DFT results

SnPtS₄ (space group P2/m), freestanding sheet, 1 layer by DFT-LDA → EA 5.15 eV